Calculations on Zr₃PtGa₅ in P6̄2m with DFT-PBEsol yield a volume of 17.0 Å³ per atom. With DFT-PBEsol, we obtain for CaMg₂P₂O₈ in P3̄ (cell parameters taken from SrMg₂P₂O₈) a lowest optical phonon at the zone centre (negative if imaginary) of 90.90 cm⁻¹, a mean electronic relative permittivity of 2.499, a long-wavelength refractive index (mean over directions) of 1.581 and a birefringence (extraordinary less ordinary index) of 0.004. Calculations on Ni3In in Pm-3m (+1.2% uniaxial strain along [001]) with DFT-r2SCAN yield a net magnetic moment of 0.24 μB per atom. With DFT-r2SCAN, we obtain for Cu₂CdSiSe₄ in I4̄2m a lowest optical phonon at the zone centre (negative if imaginary) of 46.75 cm⁻¹.